DFT results

[PBEsol] Hf2PdSb3 in P-4m2: density of electronic states g(E) within roughly 0.2 eV on either side of the Fermi level = 0.534 states/eV per atom, ħω_p (directional average) = 3.845 eV, bare in-plane plasma frequency ωp,ab = 4.550 eV, direction-averaged ρλ = 20.17 10⁻¹⁶ Ω m², ρλ figure of merit for basal-plane transport = 15.20 10⁻¹⁶ Ω m²
[HSE06] Ca1 Ga1 Ir2 Y1 in Imm2, No. 44, [001]–[100] shear strain: +1.5%: density of electronic states g(E) within roughly 0.2 eV on either side of the Fermi level = 0.425 states/eV per atom, strain energy = 0.655 meV/atom, stress in shear = 0.698 GPa
[LDA] Ge1 Ni1 Zn1 in Imma, No. 74: density of electronic states g(E) within roughly 0.2 eV on either side of the Fermi level = 0.528 states/eV per atom
[LDA] Ge2 Sn1 Te2 Ti1 in P4mm, No. 99, ε = +2.4% along [001], all other strain components zero: density of electronic states g(E) within roughly 0.2 eV on either side of the Fermi level = 0.461 states/eV per atom, strain energy = 3.715 meV/atom, uniaxial stress (tension positive) = 2.096 GPa
[r²SCAN+SOC] Al2 Pd3 Sc1 in P4/mmm, No. 123: density of electronic states g(E) within roughly 0.2 eV on either side of the Fermi level = 0.419 states/eV per atom
[r²SCAN+D3(BJ)] Al1 F6 Sr1 in Fm-3m, No. 225: density of electronic states g(E) within roughly 0.2 eV on either side of the Fermi level = 1.673 states/eV per atom
[optB88-vdW] As1 In3 P2 in P-3m1, No. 164, uniaxially strained by +0.5% along [0001]: density of electronic states g(E) within roughly 0.2 eV on either side of the Fermi level = 0.515 states/eV per atom
[HSE06] Gd3 O1 Sc1 in Pm-3m, No. 221, (001) in-plane biaxial strain of +1.2% (remark: not the ground state): density of electronic states g(E) within roughly 0.2 eV on either side of the Fermi level = 0.466 states/eV per atom, degree of spin polarisation around EF = 19.71 %, highest spin magnetic moment among all atomic sites = 7.285 μ_B, strain energy = 2.058 meV/atom, mean in-plane stress σ∥ (positive = tensile) = 1.104 GPa
[optB86b-vdW] Cu1 Hf1 Ru1 Si2 in I-4m2, No. 119, (001) in-plane biaxial strain of +0.75%: density of electronic states g(E) within roughly 0.2 eV on either side of the Fermi level = 0.644 states/eV per atom
[r²SCAN+SOC] Ge1 Nb1 Ru2 in Fm-3m, No. 225: density of electronic states g(E) within roughly 0.2 eV on either side of the Fermi level = 1.437 states/eV per atom, Fermi-surface average of vF = 1.774 10⁵ m/s
[r²SCAN+SOC] Au1 Pd4 Sn1 in C2/m, No. 12, uniaxially strained by -1.5% along [001]: density of electronic states g(E) within roughly 0.2 eV on either side of the Fermi level = 0.395 states/eV per atom, strain energy = 1.253 meV/atom, uniaxial stress (tension positive) = -1.765 GPa
[LAK] Cu4 Mg1 Sc1 in F-43m, No. 216, ε = +2% along [111], all other strain components zero: density of electronic states g(E) within roughly 0.2 eV on either side of the Fermi level = 0.486 states/eV per atom
[PBEsol] V4ZnAlC2 in P-6m2: density of electronic states g(E) within roughly 0.2 eV on either side of the Fermi level = 0.564 states/eV per atom, Hill-averaged shear modulus GH = 123.3 GPa, polycrystalline Young's modulus (Hill) = 300.7 GPa, elastic constant C11 = 356.5 GPa, elastic constant C12 = 80.57 GPa, elastic constant C13 = 107.2 GPa
[r²SCAN+rVV10] Ca2HfTaN4 in P2/m: density of electronic states g(E) within roughly 0.2 eV on either side of the Fermi level = 0.184 states/eV per atom
[HSE06] In1 Si1 Sr1 Zn2 in I4mm, No. 107: density of electronic states g(E) within roughly 0.2 eV on either side of the Fermi level = 0.184 states/eV per atom
[optB88-vdW] Al1 La3 Zn2 in P4/mmm, No. 123: density of electronic states g(E) within roughly 0.2 eV on either side of the Fermi level = 1.021 states/eV per atom
[optB88-vdW] Mo1 V1 in Imma, No. 74: density of electronic states g(E) within roughly 0.2 eV on either side of the Fermi level = 0.729 states/eV per atom, Fermi-surface average of vF = 5.088 10⁵ m/s
[r²SCAN+D3(BJ)] Ag2 Ga1 Sr1 Zn1 in Imm2, No. 44: density of electronic states g(E) within roughly 0.2 eV on either side of the Fermi level = 0.417 states/eV per atom
[rMS-RPBEl] Cu1 Sr2 in I4/mmm, No. 139, lattice fixed to that of Sr2Au (remark: doubtful): density of electronic states g(E) within roughly 0.2 eV on either side of the Fermi level = 0.989 states/eV per atom, Fermi-surface average of vF = 3.940 10⁵ m/s
[LAK] Al1 Mo3 Ru4 in Cmmm, No. 65: density of electronic states g(E) within roughly 0.2 eV on either side of the Fermi level = 0.565 states/eV per atom
[MVS] As1 Ga4 N3 in P3m1, No. 156: density of electronic states g(E) within roughly 0.2 eV on either side of the Fermi level = 0.056 states/eV per atom
[revTPSS] Mn1 O1 Zr3 in Pm-3m, No. 221: density of electronic states g(E) within roughly 0.2 eV on either side of the Fermi level = 0.820 states/eV per atom, degree of spin polarisation around EF = -21.85 %, highest spin magnetic moment among all atomic sites = 3.462 μ_B
[HSEsol] C2 Nb1 Ta1 Ti2 in P3m1, No. 156, lattice fixed to that of TaNbMo2C2: density of electronic states g(E) within roughly 0.2 eV on either side of the Fermi level = 0.759 states/eV per atom
[LDA] Al1 P1 in I4/m, No. 87, 1 GPa: density of electronic states g(E) within roughly 0.2 eV on either side of the Fermi level = 0.339 states/eV per atom
[HSE06] Cu1 Mg1 O2 in Cmme, No. 67, uniaxially strained by -3% along [010]: density of electronic states g(E) within roughly 0.2 eV on either side of the Fermi level = 0.124 states/eV per atom, strain energy = 7.843 meV/atom, uniaxial stress (tension positive) = -9.468 GPa
[PBEsol] Ca1 Ge1 Pt1 Si2 in I4mm, No. 107: density of electronic states g(E) within roughly 0.2 eV on either side of the Fermi level = 0.275 states/eV per atom, Hill-averaged shear modulus GH = 40.64 GPa, polycrystalline Young's modulus (Hill) = 108.0 GPa, elastic constant C11 = 150.9 GPa, elastic constant C12 = 68.75 GPa, elastic constant C13 = 83.89 GPa
[PBEsol] Fe3 Ga1 Ir4 in P4/mmm, No. 123: density of electronic states g(E) within roughly 0.2 eV on either side of the Fermi level = 0.998 states/eV per atom, degree of spin polarisation around EF = -25.42 %, Hill-averaged shear modulus GH = 75.86 GPa, polycrystalline Young's modulus (Hill) = 205.9 GPa, elastic constant C11 = 383.7 GPa, elastic constant C12 = 108.2 GPa
[optB88-vdW] Ru1 Y1 Zn2 in I4/mmm, No. 139: density of electronic states g(E) within roughly 0.2 eV on either side of the Fermi level = 0.369 states/eV per atom, Fermi-surface average of vF = 6.152 10⁵ m/s
[LDA] Ge1 In1 Te2 in R-3m, No. 166, uniaxially strained by -1% along [1-100]: density of electronic states g(E) within roughly 0.2 eV on either side of the Fermi level = 0.399 states/eV per atom, Fermi-surface average of vF = 7.715 10⁵ m/s, strain energy = 0.403 meV/atom, uniaxial stress (tension positive) = -0.511 GPa
[HSE06] Ag4 Mg1 Ti1 in Cmmm, No. 65: density of electronic states g(E) within roughly 0.2 eV on either side of the Fermi level = 0.329 states/eV per atom, Hill-averaged shear modulus GH = 34.10 GPa, polycrystalline Young's modulus (Hill) = 91.69 GPa, ν_VRH = 0.344, longitudinal wave velocity of the polycrystalline aggregate = 4.220 km/s, transverse elastic wave velocity in the polycrystal = 2.056 km/s
[r²SCAN+D3(BJ)-ATM] B6 Hf2 Ti1 in P6/mmm, No. 191: density of electronic states g(E) within roughly 0.2 eV on either side of the Fermi level = 0.113 states/eV per atom
[HISS+SOC] Ba1 Cu1 Zr1 in P4/nmm, No. 129, lattice fixed to that of BaZrPt: density of electronic states g(E) within roughly 0.2 eV on either side of the Fermi level = 0.903 states/eV per atom